Formula	Case	Theory	Remark	Theoretical Γ-point band gap of the cell at the transition state [eV]
amorphous Si36F8O68 representing fluorosilicate glass (SiOF) with 7 at.% F	reaction Si-O + H2S → Si-SH + H-O of one molecule with one Si-O bond, at one 1.63 Å bond picked for a low transition state, with the attacked Si bonded to 4 O, and the leaving O to 2 Si at an angle of 132° to the bond	PBE0-D3(BJ) on r²SCAN+rVV10 geometries	the glass is a bond-switching model; the highest of 2 saddles	6.26